Simulation summary

Within HISS + transition-state theory with r²SCAN prefactors, H_i in low-density a-InGaZnO4 (ρ = 4.75 g/cm³) (structure 4, 168 atoms per cell) (remark: a learned potential made the glass; the activation energy is too high, to judge by measurements) is found to have a base-10 logarithm of the defect diffusivity in cm²/s at 100 °C, Fermi energy at the conduction band edge, with trapping at charge -1 of -22.2, a base-10 logarithm of the defect diffusivity in cm²/s at 200 °C, Fermi energy at the conduction band edge, with trapping at charge -1 of -17.8, a base-10 logarithm of the defect diffusivity in cm²/s at 300 °C, Fermi energy at the conduction band edge, with trapping at charge -1 of -15.0 and a base-10 logarithm of the defect diffusivity in cm²/s at 400 °C, Fermi energy at the conduction band edge, with trapping at charge -1 of -13.1. The reaction MoF6 → MoF5* + F* at a full inhibitor layer of butylphosphonic acid (bound by BuPO3H2 + OH* → PC4H10O3* + H2O; 3.4 per nm²) on a-SiO2 with a surface OH coverage of 4.1 per nm² (supercell area 1.45 nm², p_gas = 10 Pa) was studied in transition-state theory on HSE06-D3(BJ)//r²SCAN+rVV10 (remark: not checked against measurements; an unconfirmed saddle; one patch of a glass that a learned potential made; the product can fall back, so it assumes a further step that takes 1 s; the slab has a lower form; with estimated vibrations), where its log10 of the net rate per site in s⁻¹ at 250 °C, ignoring competing reactions equals -16.4, its log10 of the net rate per site in s⁻¹ at 400 °C, ignoring competing reactions equals -15.5 and its log10 of the net rate per site in s⁻¹ at 550 °C, ignoring competing reactions equals -14.9.